First-principles data

Calculations on the rock-salt PaN(111)/cubic SrS(100) interface with r2SCAN+rVV10 (remark: this method failed a lab check: work of separation) yield a work of separation W_sep of 0.862 J m-2.
Calculations on the fluorite-type HgF2(111)/cubic GaAs(111)A interface, lattice match 3 with r2SCAN+rVV10 yield a work of separation W_sep of 2.24 J m-2, a shortest nearest-neighbour distance across the interface of 1.80 Å and an interface dipole of 1.35 eV.
Calculations on the orthorhombic AuSn4(001)/rhombohedral PtTe(0001) interface with r2SCAN+rVV10 yield a work of separation W_sep of 0.640 J m-2, a shortest nearest-neighbour distance across the interface of 3.17 Å and a contact potential Vc of -0.514 eV.
Calculations on the β-W(110)/trigonal Mg3Nb6O11(11-20) interface with r2SCAN+rVV10 (remark: this method failed a lab check: work of separation) yield a work of separation W_sep of 3.00 J m-2.